First-principles data

(2×2)-O/Ru(0001) with 1/4 ML of O at hcp sites, MoO2Cl2 adsorbed on a full inhibitor layer of (dimethylamino)trimethylsilane (bound by SiMe3(NMe2) → SiC3H9* + C2H6N*; 1.1 per nm²), in-plane cell area 1.76 nm², pressure of the gas 10 Pa; transition-state theory on rev-vdW-DF2//r²SCAN+rVV10 (remark: not checked against measurements; its electronic state is in doubt; the inhibitors move aside, over an unknown barrier; with estimated vibrations); log10 of the equilibrium fractional coverage by the intact molecule, ignoring reactions (400 °C) -4.5
TiN(100) (clean surface), reaction [C3H4F3S]* + Ru(tmm)(CO)3 → [C3H4F3S]Ru(tmm)(CO)2* + CO (Ru(tmm)(CO)3 = tricarbonyl(trimethylenemethane)ruthenium) at a full inhibitor layer of CF3C2H4SH (bound by CF3C2H4SH → C3H4SF3* + ½ H2; 5.6 per nm²), less one molecule per cell,, surface cell area 1.78 nm²; r²SCAN+rVV10 (remark: not checked against measurements; from a constrained structure, not a true saddle; its electronic state is in doubt); activation barrier (from the adsorbed state) 4.62 eV
clean (111) surface of copper, reaction [C5H9O2]* + Ru(tmm)(CO)3 → [C5H9O2]Ru(tmm)(CO)2* + CO (Ru(tmm)(CO)3 = tricarbonyl(trimethylenemethane)ruthenium) at a full inhibitor layer of pivalic acid (bound by tBuCOOH → C5H9O2* + ½ H2; 3.4 per nm²), in-plane cell area 1.48 nm², pressure of the gas 10 Pa; transition-state theory on r²SCAN+rVV10 (remark: not checked against measurements; a higher saddle may lie on the way; an unconfirmed saddle; with estimated vibrations); log10 of the net rate per site in s⁻¹, ignoring competing reactions (150 °C) -28.8; log10 of the net rate per site in s⁻¹, ignoring competing reactions (250 °C) -23.5; log10 of the net rate per site in s⁻¹, ignoring competing reactions (350 °C) -19.9
a-HfO₂ (6.7 OH/nm²) bearing O-WF₅* from O-H* + WF₆ → O-WF₅* + HF, H2 adsorbed, surface cell area 1.19 nm²; r²SCAN+rVV10 (remark: one patch of a glass that a learned potential made; the precursor's own reaction is doubtful); shortest distance from the molecule's H to the surface's Hf 2.74 Å; net Bader charge of the adsorbed molecule 0.00 e
amorphous SiO2 with 4.1 OH per nm², bis(N,N'-diisopropylacetamidinato)manganese adsorbed on a full inhibitor layer of (dimethylamino)trimethylsilane (bound by SiMe3(NMe2) + H* → SiC3H9* + C2H7N; 2.8 per nm²), less one molecule per cell,, 1.45 nm² cell; rev-vdW-DF2//r²SCAN+rVV10 (remark: not checked against measurements; crowded by its periodic images; one patch of a glass that a learned potential made; the slab has a lower form); molecular adsorption energy (negative if bound) -0.81 eV
clean (110) surface of tungsten, MoCl5 adsorbed on a full inhibitor layer of FC6H4NH2 (bound by FC6H4NH2 → C6H5NF* + ½ H2; 2.7 per nm²), less one molecule per cell,, in-plane cell area 1.48 nm², pressure of the gas 10 Pa; transition-state theory on r²SCAN+rVV10 (remark: not checked against measurements; with estimated vibrations); log10 of the equilibrium fractional coverage by the intact molecule, ignoring reactions (400 °C) 0.0